Computed values

## TaW₂S₄Se₂ (Cm)
r2SCAN+D3(BJ) results
energy of formation: -0.95 eV per atom

## MgHgPbSiP₄ (I-4)
WC results
remark: doubtful: it includes the strain energy of another functional's geometry
energy of formation: -0.11 eV per atom

## Tl₂HSBr (P2₁/m)
N12 results
remark: doubtful: it includes the strain energy of another functional's geometry
energy of formation: -0.44 eV per atom

## ordered Mg₀.₄Cd₀.₆S₀.₈Se₀.₂ (Imm2)
DFT-PBEsol results
energy of formation: -0.92 eV per atom

## Zr₃NiCu₂Al₃ (P-62m)
BEEF-vdW results
remark: doubtful: it includes the strain energy of another functional's geometry
energy of formation: -0.51 eV per atom

## ordered MgSiP₁.₅As₀.₅ (C2)
DFT-HSE06 results
remark: doubtful: it includes the strain energy of another functional's geometry
energy of formation: -0.47 eV per atom

## Ti₅Au₂Al (I4/mmm)
optB88-vdW results
remark: doubtful: it includes the strain energy of another functional's geometry
energy of formation: -0.38 eV per atom

## Rh₅Ge₂Si (Pbam)
r2SCAN+D3(BJ) results
energy of formation: -0.61 eV per atom

## TaRuAu (I4mm)
DFT-HSE06 results
remark: doubtful: it includes the strain energy of another functional's geometry
energy of formation: -0.30 eV per atom

## TaSn (P2₁3)
DFT (LDA) results
remark: doubtful: it includes the strain energy of another functional's geometry
energy of formation: -0.01 eV per atom

## ordered BaCaCdAs₀.₅P₀.₅Bi (Cm)
SevenNet-0 (machine-learned potential) results
energy of formation: -0.87 eV per atom

## Cs4PdPtTe4 (C2/m)
PET-OMAD-S (machine-learned potential) results
energy of formation: -0.80 eV per atom

## Mo₈CP₃ (P422)
r2SCAN+rVV10 results
energy of formation: -0.17 eV per atom

## CuHg₂AlTe₃Se (Pc)
DFT-PBEsol results
energy of formation: -0.22 eV per atom

## ScCr₂W₃ (Cm)
DFT-HSE06 results
energy of formation: 0.52 eV per atom

## Mg₂AuZn₃ (R-3m)
DFT-PBEsol results
energy of formation: -0.28 eV per atom

## Sc₅TiIn₆ (Immm)
SOGGA results
remark: doubtful: it includes the strain energy of another functional's geometry
energy of formation: -0.44 eV per atom

## NiV₂Se₆ (C2/m), sheet, 1-layer
HSE06+D3(BJ) results
remark: doubtful: it includes the strain energy of another functional's geometry
energy of formation: -0.45 eV per atom

## Li₂MgTiO₄ (I-4m2)
r2SCAN+D3(BJ)-ATM results
energy of formation: -2.92 eV per atom

## HfPt₂S₆ (R-3)
DFT (LDA) results
remark: doubtful: it includes the strain energy of another functional's geometry
energy of formation: -0.83 eV per atom

## Hg₃S₂Se (Cmc2₁)
BEEF-vdW results
remark: doubtful: it includes the strain energy of another functional's geometry
energy of formation: -0.04 eV per atom

## LaInO₃ (lanthanum indium oxide) (P6₃/mmc)
DFT-r2SCAN results
energy of formation: -2.77 eV per atom

## TaMoO₄ (Cmmm)
DFT-PBEsol results
energy of formation: -2.28 eV per atom

## YScVAsO₈ (I-4m2)
revTPSS results
energy of formation: -2.59 eV per atom